Q: What does r²SCAN+D3(BJ)-ATM give for the S_Se defect (3-fold site) in a sheet of As2Se3 (site fraction 1/27)?
A: The ionization potential is 5.4 eV.

Task: estimate the OFR2 result for Ca2Cu2Sn (C2/c).
Answer: calculated bandgap 0.0 eV

Q: What does PBEsol give for a neutral H interstitial in Nb7Rh (R-3m) (32-atom cell, Nb-rich)?
A: The E_f is -0.3 eV.

Task: estimate the HSE06 result for BaGe2Ru2 (100) (Fddd) (11.0 Å thick film) (remark: doubtful: it includes the strain energy of another functional's geometry).
Answer: surface formation energy 1.4 J/m^2

Task: estimate the LDA result for HgMgTe2 (110) (I-42d) (6.8 Å thick film).
Answer: ionization potential 5.5 eV

Q: What does r2SCAN give for Si substituting for Sb (site 2 of 3) in In5As2Sb3 (Cm) (1 in 9)?
A: The cell parameter a is 14.87 angstrom, the b-axis lattice constant is 4.468 angstrom, the unit cell dimension c is 10.98 angstrom, the average distance from the impurity site to the 4 nearest atoms is 2.592 angstrom and the volume change per atom is -2.190 %.

Task: estimate the PBEsol result for the (0001) surface of Ag3Zn3Al (P63/m) (8.9 Å film).
Answer: WF 4.6 eV

Task: estimate the r2SCAN result for Ca2IrRhZn4 (Amm2).
Answer: formation energy -0.4 eV atom⁻¹

Task: estimate the r²SCAN+SOC result for InPd2 (Pnma).
Answer: density of states N(E) averaged over approximately EF ± 0.4 eV 0.392 states/eV per atom

Task: estimate the MACE-MPA-0 (machine-learned potential) result for CdSc6SiZn4 (Cmmm).
Answer: average volume per atom 19 A^3/atom

Task: estimate the PBEsol result for the (100) surface of TiRu4Ge3 (I4/mmm) (8.5 Å film).
Answer: WF 4.8 eV

Task: estimate the r2SCAN result for a neutral Yb-on-Mn antisite in Yb2MnS4 (Fd-3m) (28-atom cell, from the pure elements) (remark: doubtful: it includes the strain energy of another functional's geometry).
Answer: E_f -1.2 eV

Q: What does rVV10 give for Pt4S4Se3Te (Pm)?
A: The density of states N(E) averaged over approximately EF ± 0.4 eV is 0.248 states/eV per atom.

Q: What does HSE06 give for AlGe4In3O14 (R-3m)?
A: The average volume per atom is 10 A^3/atom.

Q: What does PBEsol give for the (10-10) surface of Pd3Ni3Ge2Si (P-62m) (16.1 Å film)?
A: The density of states N(E) averaged over approximately EF ± 0.2 eV is 0.353 states/eV per atom.

Task: estimate the MVS result for BMg3N3 (0001) (P63/m) (8.9 Å thick film).
Answer: ionization potential 5.2 eV